r2SCAN shifted to the HSE06 gap predicts that CsH5O6P2 (space group C2/c, #15) has an onset of direct absorption at 1 per μm of 8.38 eV, a calculated onset above band gap of 0.16 eV, an onset of direct absorption at 10 per μm of 8.70 eV, a direct absorption at 589 nm of 0.00 per μm and an efficiency of an ideal solar cell 0.5 μm thick by direct absorption of 0.0 %.

r2SCAN shifted to the HSE06 gap gives K2O12P4Zn (space group Cc, #9) an onset of direct absorption at 1 per μm of 7.76 eV, a calculated onset above band gap of 0.70 eV, an onset of direct absorption at 10 per μm of 8.73 eV, a direct absorption at 589 nm of 0.00 per μm and an efficiency of an ideal solar cell 0.5 μm thick by direct absorption of 0.0 %.

r2SCAN+U shifted to the HSE06 gap predicts that Ac2MgO6V (space group R-3, #148) has an onset of direct absorption at 1 per μm of 2.85 eV, a calculated onset above band gap of 0.06 eV, an onset of direct absorption at 10 per μm of 2.85 eV, a direct absorption at 589 nm of 0.00 per μm and an efficiency of an ideal solar cell 0.5 μm thick by direct absorption of 3.7 %.

r2SCAN+U shifted to the HSE06 gap gives CoK2O4Si (space group Pca21, #29) an onset of direct absorption at 1 per μm of 4.68 eV, a calculated onset above band gap of 0.26 eV, an onset of direct absorption at 10 per μm of 6.10 eV, a direct absorption at 589 nm of 0.00 per μm and an efficiency of an ideal solar cell 0.5 μm thick by direct absorption of 0.0 %.